DFT results

Calculations on trigonal WMoN2 in P3m1, trigonal (shear strain of +1.8% between the [11-20] and [1-100] directions) with PBE yield a mean distance to the nearest neighbour of 2.157 Å, a shortest distance from W to its first shell of neighbours of 2.130 Å and a longest distance from W to its first shell of neighbours of 2.260 Å. With r2SCAN, we obtain for trigonal Al6As2PSb3 in P31m, trigonal a formation energy of -0.41 eV/atom. Calculations on Fe4TeSeO12 in Cmmm with PBEsol yield a density of states within about 0.4 eV of the Fermi level of 0.491 states/eV per atom, a spin polarisation near the Fermi level of -48.63 % and a largest spin moment on one atom of 1.128 μB. With PBEsol, we obtain for monoclinic In2Ga2AlP5 in Cm, monoclinic ((010) in-plane biaxial strain of +2%) a longest distance from P to its first shell of neighbours of 2.582 Å and a strain normal to the (010) plane of -1.163 %.